First-principles data

r²SCAN gives Ti5TaIn4 [P4/mmm] a lattice constant a of 2.978 Å, a lattice constant c of 21.22 Å, a density of 7.763 g/cm³, a mean distance to the nearest neighbour of 2.960 Å and a shortest distance between two atoms of 2.919 Å.
vdW-DF-cx gives the VTi2ZrN4 (11-20) surface [R-3m] (7.5-Å-thick slab) a density of states within about 0.2 eV of the Fermi level of 0.573 states/eV per atom.
r2SCAN+rVV10 gives a Cd atom occupying a Cu lattice site in CuAu3 [Pm-3m] (1 out of 8) a substitution energy of -0.47 eV.
r2SCAN+rVV10 gives a Mo atom occupying an Al lattice site (6-fold site) in theta-Al2O3 (1 out of 12) (remark: doubtful: it includes the strain energy of another functional's geometry) a substitution energy of 4.81 eV.
HSEsol+SOC gives the Mo2WTa3 (100) surface [Cmmm] (11.5-Å-thick slab) a density of states within about 0.2 eV of the Fermi level of 0.603 states/eV per atom.
SevenNet-0 (machine-learned potential) gives the ZnHgCdS3 (100) surface [P2_1] (18.1-Å-thick slab) a surface energy of 0.26 J/m2.
PET-MAD-S 1.6 (machine-learned potential) gives the Mg5CaSe6 (010) surface [C2/m] (17.6-Å-thick slab) a surface energy of 0.93 J/m2.
HSE gives the Ga4Au2Sr3 (010) surface [C2/m] (6.7-Å-thick slab) a work function of 3.19 eV.
PBEsol+DMFT predicts that Pd5ScTe [P4/mmm] has a largest lasting moment of a d shell in the paramagnet of 0.021 μB and a largest instantaneous moment of a d shell of 0.669 μB.
PET-OMat-S (machine-learned potential) predicts that CdAlTi6P [P-62c] has a bulk modulus of 113 GPa.
HSE gives the (11-20) surface of HfAuAl [P-6m2] (11.0 Å film) (remark: doubtful: it includes the strain energy of another functional's geometry) a surface energy of 1.85 J/m2.
r²SCAN predicts that a neutral Pt vacancy in Sr2PtPd3 [R-3m] (24-atom cell, from the pure elements) has a formation energy of 2.39 eV.
HSE06+D3(BJ) gives a P atom occupying a Se lattice site (site 2 of 6) in Pt3HfSe6Te2 [P3m1] (1 out of 18) a substitution energy of 0.89 eV.
GGA-PBEsol predicts that a Pd atom occupying a Si lattice site in chalcopyrite CdSiAs2 (1 out of 8) has a computed gap between filled and empty levels of 0.000 eV.
r²SCAN gives the ordered ZnSe0.6Te0.4 (11-20) surface [R3m] (4.1-Å-thick slab) an ionization energy of 5.85 eV.
PET-OMat-S (machine-learned potential) gives PdCo4Hf5 [P4/mmm] a lowest optical phonon at the zone centre (negative if imaginary) of 33.90 cm⁻¹.
HSEsol predicts that the (11-20) surface of KClF2 [R-3m] (6.5 Å film) has an electron affinity of 2.14 eV.
HSE predicts that Co4FeHf [F-43m] has a density of states within about 0.4 eV of the Fermi level of 0.406 states/eV per atom, a spin polarisation near the Fermi level of -15.51 % and a largest spin moment on one atom of 3.308 μB.
HSE predicts that the Au4Ti (101) surface [I4/m] (16.9-Å-thick slab) has a work function of 5.03 eV.
GLLB-SC gives MgAsP [Pna2_1] (remark: doubtful) a hole mass (harmonic mean over directions) of 1.046 m_e.
AM05 predicts that a Te atom occupying a Cd lattice site in SnCdP2 chalcopyrite (1 out of 8) (remark: doubtful: it includes the strain energy of another functional's geometry) has a substitution energy of 2.37 eV.
DFT-LDA predicts that the (110) surface of TaMn [Pm-3m] (6.4 Å film) has a density of states within about 0.2 eV of the Fermi level of 1.135 states/eV per atom, a spin polarisation near the Fermi level of -31.00 % and a largest spin moment on one atom of 1.121 μB.
LDA (VWN) gives the (100) surface of LuPb2 [I4/mmm] (11.5 Å film) a density of states within about 0.2 eV of the Fermi level of 0.904 states/eV per atom.
GGA-PBEsol gives Cu4AuEr [F-43m] a spin polarisation near the Fermi level of -58.68 % and a largest spin moment on one atom of 2.594 μB.